Calculated properties

compound	case	method	remark	initial-state contribution to the O 1s binding energy shift from the average over O atoms in the defect-free film [eV]	initial-state O 1s core-level binding energy shift relative to the same atom in the defect-free structure [eV]
a-InGaZnO₄ (cooling rate 3 K/ps)	O atom (bonded to 2 Ga and 1 Zn; 2.70 Å from the defect) at interstitial H (charge -1; as H on metal; nearest metals Ga at 1.6 Å, Zn at 2.0 Å, Zn at 2.4 Å, Ga at 3.1 Å and Zn at 3.1 Å)	r2SCAN	not checked against measurements; a learned potential made the glass; usually not the lowest form at this charge; without the cell's charged background, about 0.2 eV higher per unit of positive charge; with the core hole its sign may differ	0.11	0.08